Simulation summary

According to TASK on r2SCAN geometries, rutile-phase GeO2 (space group P42/mnm) with 6.25% of the Ge atoms replaced by Ti (2.2×10²¹ cm⁻³) (neutral dopants in a periodic supercell, undoped r2SCAN lattice parameters, without SOC) (remark: not checked against measurements) has a calculated in-gap impurity band centroid above the valence band edge of 3.16 eV, a calculated low-energy edge of the impurity band in the forbidden gap, measured from the VB top of 3.09 eV, a calculated maximum energy of the in-gap impurity band (IB), referenced to Ev of 3.21 eV, an in-gap impurity band (IB) occupancy of 0.0 %, a weight of the in-gap impurity states on the Ti site of 87 % and a contribution from the neighbours of Ti to the impurity band in the band gap of 2 %.
According to LAK on r2SCAN geometries, ZnO:Ge (P63mc, [Ge] = 2.6×10²¹ cm⁻³, 6.25% of Zn sites) (neutral dopant array, unrelaxed cell (undoped r2SCAN lattice), site symmetry m, SOC off) (remark: not checked against measurements) has a calculated in-gap impurity band centroid above the valence band edge of 0.87 eV, a calculated low-energy edge of the impurity band in the forbidden gap, measured from the VB top of 0.36 eV, a calculated maximum energy of the in-gap impurity band (IB), referenced to Ev of 0.97 eV, an in-gap impurity band (IB) occupancy of 100 %, a weight of the in-gap impurity states on the Ge site of 26 % and a contribution from the neighbours of Ge to the impurity band in the band gap of 50 %.